Formula  Space group  Theory  Result
ordered Mn3Ge0.5Si0.5  P4/mmm  DFT (r2SCAN)  Im ε_inter at ħω = 0.5 eV 33; Im ε_inter at ħω = 0.75 eV 25; Im ε_inter at ħω = 1 eV 23; Im ε_inter at ħω = 1.25 eV 21; Im ε_inter at ħω = 1.5 eV 25; Im ε_inter at ħω = 2 eV 22
Nb10Si6C  P-31m  DFT (r2SCAN)  Im ε_inter at ħω = 0.5 eV 73; Im ε_inter at ħω = 0.75 eV 55; Im ε_inter at ħω = 1 eV 43; Im ε_inter at ħω = 1.25 eV 33; Im ε_inter at ħω = 1.5 eV 27; Im ε_inter at ħω = 2 eV 25
LaMgAu4Ga2  R-3m  DFT (r2SCAN)  Im ε_inter at ħω = 3 eV 12; Im ε_inter at ħω = 5 eV 6.2
Y2TiPt3Al4  P-4m2  DFT (r2SCAN)  Im ε_inter at ħω = 0.5 eV 54; Im ε_inter at ħω = 0.75 eV 38; Im ε_inter at ħω = 1 eV 38; Im ε_inter at ħω = 1.25 eV 36; Im ε_inter at ħω = 1.5 eV 24; Im ε_inter at ħω = 2 eV 16
ordered Ba0.5Sr0.5GaGe  P6_3/mmc  DFT (r2SCAN)  Im ε_inter at ħω = 0.5 eV 12; Im ε_inter at ħω = 0.75 eV 10; Im ε_inter at ħω = 1 eV 9.2; Im ε_inter at ħω = 1.25 eV 9.2; Im ε_inter at ħω = 1.5 eV 9.4; Im ε_inter at ħω = 2 eV 13
CaAg3Au  I4mm  DFT (r2SCAN)  Im ε_inter at ħω = 0.5 eV 79; Im ε_inter at ħω = 0.75 eV 29; Im ε_inter at ħω = 1 eV 20; Im ε_inter at ħω = 1.25 eV 17; Im ε_inter at ħω = 1.5 eV 13; Im ε_inter at ħω = 2 eV 13
V6C2N  P-3m1  DFT (r2SCAN)  Im ε_inter at ħω = 0.5 eV 87; Im ε_inter at ħω = 0.75 eV 59; Im ε_inter at ħω = 1 eV 44; Im ε_inter at ħω = 1.25 eV 37; Im ε_inter at ħω = 1.5 eV 31; Im ε_inter at ħω = 2 eV 27
Sr2RhN2  I4/mmm  DFT (r2SCAN)  Im ε_inter at ħω = 3 eV 9.8; Im ε_inter at ħω = 5 eV 4.2
CaRu2C2  Fddd  DFT (r2SCAN)  Im ε_inter at ħω = 3 eV 16; Im ε_inter at ħω = 5 eV 8.6
CaMg3Au2  Pmc21  DFT (r2SCAN)  Im ε_inter at ħω = 0.5 eV 87; Im ε_inter at ħω = 0.75 eV 41; Im ε_inter at ħω = 1 eV 35; Im ε_inter at ħω = 1.25 eV 29; Im ε_inter at ħω = 1.5 eV 19; Im ε_inter at ħω = 2 eV 14
Ca3Au4In2  C2/m  DFT (r2SCAN)  Im ε_inter at ħω = 3 eV 6.8; Im ε_inter at ħω = 5 eV 6.1
MgGa2  P6/mmm  DFT (r2SCAN)  Im ε_inter at ħω = 3 eV 7.8; Im ε_inter at ħω = 5 eV 2.4
La3Cu2Si3  Cmcm  DFT (r2SCAN)  Im ε_inter at ħω = 3 eV 12; Im ε_inter at ħω = 5 eV 9.1
TiPd3In  C2/c  DFT (r2SCAN)  Im ε_inter at ħω = 3 eV 21; Im ε_inter at ħω = 5 eV 6.4
CaLa2Ir2  P4/mbm  DFT (r2SCAN)  Im ε_inter at ħω = 3 eV 17; Im ε_inter at ħω = 5 eV 7.0
Mg2Ni3Rh  R-3m  DFT (r2SCAN)  Im ε_inter at ħω = 0.5 eV 115; Im ε_inter at ħω = 0.75 eV 64; Im ε_inter at ħω = 1 eV 45; Im ε_inter at ħω = 1.25 eV 30; Im ε_inter at ħω = 1.5 eV 22; Im ε_inter at ħω = 2 eV 19
Ru2NiSi  P4/mmm  DFT (r2SCAN)  Im ε_inter at ħω = 3 eV 17; Im ε_inter at ħω = 5 eV 8.9
Sr2Cu3ZnSb4  P-4m2  DFT (r2SCAN)  Im ε_inter at ħω = 3 eV 16; Im ε_inter at ħω = 5 eV 7.4
TiNb2Ir9  P4/mmm  DFT (r2SCAN)  Im ε_inter at ħω = 3 eV 40; Im ε_inter at ħω = 5 eV 12
NiPt  R-3m  DFT (r2SCAN)  Im ε_inter at ħω = 3 eV 10; Im ε_inter at ħω = 5 eV 5.0
ZnInSn  P-1  DFT (r2SCAN)  Im ε_inter at ħω = 3 eV 7.8; Im ε_inter at ħω = 5 eV 1.6
ScVP  P4/nmm  DFT (r2SCAN)  Im ε_inter at ħω = 0.5 eV 39; Im ε_inter at ħω = 0.75 eV 36; Im ε_inter at ħω = 1 eV 31; Im ε_inter at ħω = 1.25 eV 26; Im ε_inter at ħω = 1.5 eV 25; Im ε_inter at ħω = 2 eV 18
Zr3AlC2 MAX phase  P63/mmc  DFT (r2SCAN)  Im ε_inter at ħω = 3 eV 14; Im ε_inter at ħω = 5 eV 9.5
Zr2MnZn  P4/mmm  DFT (r2SCAN)  Im ε_inter at ħω = 3 eV 14; Im ε_inter at ħω = 5 eV 8.8